DFT-HSE06 run on rhombohedral Sc2PAs [R-3m] finished: DOS within ~0.2 eV of EF = 0.084 states/eV per atom
DFT-HSE06 run on cubic AlPt3 [Pm-3m] finished: DOS within ~0.2 eV of EF = 0.511 states/eV per atom, ⟨vF⟩ = 5.235 10⁵ m/s
DFT-HSE06 run on Zr3AlSe [Cmcm], on the lattice of Zr3AlS finished: DOS within ~0.2 eV of EF = 0.511 states/eV per atom
r²SCAN+rVV10 run on monoclinic Mo2SnS4Te2 [Cm] finished: DOS within ~0.2 eV of EF = 0.131 states/eV per atom
DFT-HSE06 run on orthorhombic Sc4P3S [Cmmm], biaxially strained by +1.6% in the (100) plane finished: DOS within ~0.2 eV of EF = 0.185 states/eV per atom
DFT-PBEsol run on orthorhombic Pt2Nb3Hf3 [Pmm2] finished: DOS within ~0.2 eV of EF = 0.651 states/eV per atom, Hill-averaged shear modulus GH = 89.31 GPa, Young's modulus (Voigt–Reuss–Hill average) = 231.7 GPa, Poisson's ratio (Hill) = 0.297, longitudinal sound velocity vl (polycrystalline) = 4.707 km/s, transverse sound velocity vt of the polycrystalline aggregate = 2.528 km/s
DFT-PBEsol run on CoNb [Pm-3m] finished: DOS within ~0.2 eV of EF = 0.989 states/eV per atom, ⟨vF⟩ = 3.121 10⁵ m/s, spin polarization near the Fermi level = 7.09 %, maximum site-projected spin moment = 1.370 Bohr magnetons
DFT-r2SCAN run on tetragonal Nb2ZrN [P4/nmm] finished: DOS within ~0.2 eV of EF = 0.680 states/eV per atom, Hill-averaged shear modulus GH = 68.19 GPa, Young's modulus (Voigt–Reuss–Hill average) = 183.6 GPa, second-order elastic constant C11 = 287.0 GPa, second-order elastic constant C12 = 150.5 GPa, second-order elastic constant C13 = 145.7 GPa